{"compound": "Cu2In3Sn", "space_group": "Amm2, #38", "system": "at 1.5 GPa", "method": "DFT (PBEsol)", "DOS within ~0.2 eV of EF [states/eV per atom]": 0.368}
{"compound": "Si5C3Ge2", "space_group": "Imm2, #44", "system": "+3% biaxial strain in the (001) plane, other dimensions held", "method": "r2SCAN meta-GGA", "DOS within ~0.2 eV of EF [states/eV per atom]": 0.076, "mean in-plane stress (negative in compression) [GPa]": 8.087}
{"compound": "K3Bi2", "space_group": "C2/c, #15", "method": "DFT (PBEsol)", "DOS within ~0.2 eV of EF [states/eV per atom]": 0.748}
{"compound": "RuCo4Ni2", "space_group": "Cm, #8", "system": "-1.6% biaxial strain in the (010) plane", "method": "DFT-LDA", "DOS within ~0.2 eV of EF [states/eV per atom]": 1.424, "electron spin polarization in an energy window around EF [%]": -19.17, "highest spin moment of any atom [μB]": 1.334}
{"compound": "NbSbF", "space_group": "R3m, #160", "method": "optB88-vdW", "DOS within ~0.2 eV of EF [states/eV per atom]": 0.457, "mean carrier speed at the Fermi energy [10⁵ m/s]": 4.813}
{"compound": "rutile IrO2", "method": "vdW-DF2", "DOS within ~0.2 eV of EF [states/eV per atom]": 0.574}
{"compound": "Ga2NP", "space_group": "R3m", "system": "-2.4% uniaxial strain along [0001], other dimensions held", "method": "DFT (PBEsol)", "DOS within ~0.2 eV of EF [states/eV per atom]": 0.066, "strain energy [meV/atom]": 7.327, "σ (uniaxial, tension positive) [GPa]": -6.351}
{"compound": "W2MoN3", "space_group": "Amm2", "system": "+2% biaxial strain in the (001) plane, other dimensions held", "method": "r2SCAN meta-GGA", "DOS within ~0.2 eV of EF [states/eV per atom]": 0.543, "mean in-plane stress (negative in compression) [GPa]": 17.36}
{"compound": "δ-HfN", "method": "DFT (PBEsol)", "DOS within ~0.2 eV of EF [states/eV per atom]": 0.312, "mean carrier speed at the Fermi energy [10⁵ m/s]": 10.74}
{"compound": "Ni3Cu3Al2", "space_group": "R-3m", "system": "on the lattice of Ni3Cu3Sn2", "method": "r2SCAN meta-GGA", "DOS within ~0.2 eV of EF [states/eV per atom]": 0.566}
{"compound": "TaMoS3Se", "space_group": "P3m1, #156", "method": "DFT-LDA", "DOS within ~0.2 eV of EF [states/eV per atom]": 0.440}
{"compound": "Fe3SO6", "space_group": "R3, #146", "system": "at 15 GPa", "method": "rSCAN", "DOS within ~0.2 eV of EF [states/eV per atom]": 0.697, "electron spin polarization in an energy window around EF [%]": -31.11, "highest spin moment of any atom [μB]": 3.829}